r2SCAN+rVV10 predicts that the band of the O-H stretch of weakly hydrogen-bonded OH bonded to Si (the lower in wavenumber of 2 such; one mode per cell) at the reacting site before the step Sn-O-H* + HfCl4 → Sn-O-HfCl3* + HCl (earlier: SnCl4 binds at O-H and loses Cl as HCl, then H2O replaces the grafted group's Cl with OH, releasing HCl (three times)) on α-cristobalite SiO2(101) with 4.9 single silanols per nm² (1.6 nm² cell) (remark: such values missed their lab check in r2SCAN+rVV10; rough for a hydrogen-bonded group) has an anharmonic wavenumber (Morse estimate) of 3480 cm-1.